Within PBE+D3(BJ), ordered GaTe0.25Se0.375S0.375 (P3m1) is found to have a mean atomic volume of 24.7 Å³/atom.